Formula	System	Theory	Remark	Ru 3d5/2 relative binding energy (substrate line set to zero) [eV]	Ru 3d5/2 XPS shift due to initial-state effects, measured from the substrate's own peak [eV]	Ru 3d5/2 XPS shift due to final-state effects, measured from the substrate's own peak [eV]
bare (110) face of RuAl	surface Ru atom (bonded to H, 6 Al and 4 Ru, and to Si of the adsorbate; 0.1 Å above the adsorbate-free surface's top heavy atom; one of 2 alike) beside reacted SiH3 (split into SiH (on Ru) and 2 × H (on Ru)), areal coverage of 1.00 per square nanometer	r2SCAN ΔSCF on r2SCAN+rVV10 geometries	its lab check passed, but had no case like this; other products may be lower	0.40	0.30	0.10